Calculated properties

anti-NiAs-type rhodium monoboride | r2SCAN+SOC (remark: The undoped crystal's own electrons and holes change the coefficient by 10 μV/K or more up to 10²¹ per cm³ at 300 K, up to 10²¹ at 600 K and up to 10²¹ at 900 K, and the second set's often at heavier doping and lower temperature too. Those values hang on the overlap, and on giving electrons and holes the same relaxation time. r2SCAN can close a real gap. HSE06 gives these bands no gap) | σ/τ (undoped, 300 K) 470 ×10¹⁸ per Ω m s | σ/τ (undoped, 600 K) 470 ×10¹⁸ per Ω m s | σ/τ (undoped, 900 K) 470 ×10¹⁸ per Ω m s
orthorhombic TaNiP2 (Pnma, #62) | r2SCAN+SOC (remark: The undoped crystal's own electrons and holes change the coefficient by 10 μV/K or more up to 10²¹ per cm³ at 300 K, up to 10²¹ at 600 K and up to 10²¹ at 900 K, and the second set's often at heavier doping and lower temperature too. Those values hang on the overlap, and on giving electrons and holes the same relaxation time. r2SCAN can close a real gap) | a-axis electrical conductivity per relaxation time σ/τ of the undoped material at 300 K 200 ×10¹⁸ per Ω m s | a-axis electrical conductivity per relaxation time σ/τ of the undoped material at 600 K 200 ×10¹⁸ per Ω m s | a-axis electrical conductivity per relaxation time σ/τ of the undoped material at 900 K 190 ×10¹⁸ per Ω m s | ratio of b-axis electrical conductivity to relaxation time at 300 K without doping 170 ×10¹⁸ per Ω m s | ratio of b-axis electrical conductivity to relaxation time at 600 K without doping 170 ×10¹⁸ per Ω m s | ratio of b-axis electrical conductivity to relaxation time at 900 K without doping 170 ×10¹⁸ per Ω m s
Bi2Ge3Te6 (R-3m) | r2SCAN+SOC (remark: The undoped crystal's own electrons and holes change the coefficient by 10 μV/K or more up to 10¹⁸ per cm³ at 300 K, up to 10²⁰ at 600 K and up to 10²⁰ at 900 K, and the second set's often at heavier doping and lower temperature too. Those values hang on the gap, and on giving electrons and holes the same relaxation time. r2SCAN usually makes a gap too narrow. HSE06 gives these bands a gap of 0.18 eV) | σ/τ (undoped, 300 K) 0.28 ×10¹⁸ per Ω m s | σ/τ (undoped, 600 K) 2.1 ×10¹⁸ per Ω m s | σ/τ (undoped, 900 K) 4.7 ×10¹⁸ per Ω m s
rhombohedral SbAsTeSe2 (R3m, #160) | r2SCAN+SOC (remark: The undoped crystal's own electrons and holes change the coefficient by 10 μV/K or more up to 10¹⁹ per cm³ at 600 K and up to 10²⁰ at 900 K, and the second set's often at heavier doping and lower temperature too. Those values hang on the gap, and on giving electrons and holes the same relaxation time. r2SCAN usually makes a gap too narrow. HSE06 gives these bands a gap of 0.32 eV) | σ/τ (undoped, 300 K) 0.024 ×10¹⁸ per Ω m s | σ/τ (undoped, 600 K) 0.43 ×10¹⁸ per Ω m s | σ/τ (undoped, 900 K) 1.8 ×10¹⁸ per Ω m s
triclinic NaP15 (P-1, #2) | r2SCAN+SOC | σ/τ (undoped, 900 K) 0.00083 ×10¹⁸ per Ω m s
monoclinic RhSbS4 (C2/m, #12) | r2SCAN+SOC (remark: The undoped crystal's own electrons and holes change the coefficient by 10 μV/K or more up to 10¹⁸ per cm³ at 900 K, and the second set's often at heavier doping and lower temperature too. Those values hang on the gap, and on giving electrons and holes the same relaxation time. r2SCAN usually makes a gap too narrow. HSE06 gives these bands a gap of 1.69 eV) | σ/τ (undoped, 600 K) 5.8e-05 ×10¹⁸ per Ω m s | σ/τ (undoped, 900 K) 0.0066 ×10¹⁸ per Ω m s
β-copper iodide (P63mc, #186) | r2SCAN+SOC | σ/τ (undoped, 900 K) 0.00018 ×10¹⁸ per Ω m s
tetragonal BeCdSn2P4 (I-4, #82) | HSE06+SOC | a-axis electrical conductivity per relaxation time σ/τ of the undoped material at 900 K 0.00056 ×10¹⁸ per Ω m s | c-axis electrical conductivity per relaxation time σ/τ of the undoped material at 900 K 0.00033 ×10¹⁸ per Ω m s